Calculations on cubic Laves phase Fe2Hf with DFT-r2SCAN yield a formation enthalpy of -0.26 eV/atom.